DFT results

We ran r2SCAN on GdIr₄Zn [P6̄m2, no. 187] and found that its ρ is 16.10 g/cm3, its atomization energy per atom is 6.13 eV atom⁻¹ and its N(EF) is 0.66 per eV per atom. We ran PBE on rock salt vanadium(III) nitride and found that its ρ is 6.18 g/cm3, its energy above the convex hull of competing phases is 196 meV atom⁻¹, its atomization energy per atom is 6.30 eV atom⁻¹ and its N(EF) is 0.87 per eV per atom. Experiment gives it a density of 6.102 g/cm³ (NaCl type, X-ray density) and a cohesive energy of 6.24 eV per atom (cubic, atomization enthalpy at 298 K, thermochemical cycle). When F₇FeTi [Imma, no. 74] is calculated with r2SCAN+U, the ρ is 3.00 g/cm3 and the energy above the convex hull of competing phases is 40 meV atom⁻¹. When GaNdNi [Pnma, no. 62] is calculated with PBE, the ρ is 7.77 g/cm3, the energy above the convex hull of competing phases is -17 meV atom⁻¹ and the N(EF) is 0.64 per eV per atom. We ran r2SCAN on ε-oxovanadium(V) phosphate [Cc, no. 9] and found that its ρ is 3.29 g/cm3, its energy above the convex hull of competing phases is -74 meV atom⁻¹ and its atomization energy per atom is 5.61 eV atom⁻¹. We ran PBE on AgHgI₆In [C2, no. 5] and found that its ρ is 2.52 g/cm3, its energy above the convex hull of competing phases is 24 meV atom⁻¹ and its atomization energy per atom is 1.82 eV atom⁻¹. We ran r2SCAN on A-type Y2O3 [P-3m1] and found that its ρ is 5.54 g/cm3, its energy above the convex hull of competing phases is 55 meV atom⁻¹ and its atomization energy per atom is 7.17 eV atom⁻¹. Experiment gives Y2O3 (Ia-3) a cohesive energy of 7.257 eV per atom (heats of formation). Experiment gives Y2O3 (bcc, Ia-3) a density of 5.03 g/cm³. We ran r2SCAN on F₆Pb₂Sn [C2/c, no. 15] and found that its ρ is 6.56 g/cm3 and its atomization energy per atom is 4.01 eV atom⁻¹. When S₃SnTl₂ [P1̄, no. 2] is calculated with r2SCAN, the ρ is 6.24 g/cm3, the energy above the convex hull of competing phases is 2 meV atom⁻¹ and the atomization energy per atom is 3.22 eV atom⁻¹. Experiment gives S3SnTl2 (monoclinic, C2/m) a density of 6.34 g/cm³. When LiVS2 [P-3m1] is calculated with r2SCAN, the ρ is 3.21 g/cm3, the energy above the convex hull of competing phases is -38 meV atom⁻¹, the atomization energy per atom is 4.41 eV atom⁻¹ and the N(EF) is 0.11 per eV per atom. When BiLiSr [Pnma, no. 62] is calculated with r2SCAN+rVV10, the ρ is 5.88 g/cm3, the energy above the convex hull of competing phases is -84 meV atom⁻¹ and the atomization energy per atom is 3.05 eV atom⁻¹. We ran r2SCAN+U on CoCrF₅ [C2/c, no. 15] and found that its ρ is 4.07 g/cm3 and its energy above the convex hull of competing phases is 55 meV atom⁻¹.